Simulation summary

With PBE+D3(BJ), we obtain for InGaPSb in R3m a shear modulus (Hill average) of 30.24 GPa, a Young's modulus (Hill average) of 77.09 GPa, an elastic constant C11 of 104.2 GPa, an elastic constant C12 of 36.92 GPa, an elastic constant C13 of 29.19 GPa and an elastic constant C33 of 114.3 GPa. Calculations on Hf3GeO8 in P-43m with DFT-PBE (remark: without LO-TO splitting) yield a highest zone-center phonon frequency of 715 cm⁻¹.